Simulation summary

CNNbTa (space group Pmn2₁, orthorhombic) by GGA-PBE => density 11.07 g/cm³, mean distance to the nearest neighbour 2.231 Å
CGe₅Si₁₀ (space group P1, triclinic) by PET-MAD-S 1.6 (machine-learned potential) => energy of formation 0.10 eV per atom
Ag₂AlGaS₄ (space group I4̄, tetragonal) by GGA-PBEsol => calculated smallest direct gap 1.393 eV
O₄TiZr (space group P2₁/c, monoclinic) by GGA-PBEsol => mean electron mass 0.92 electron masses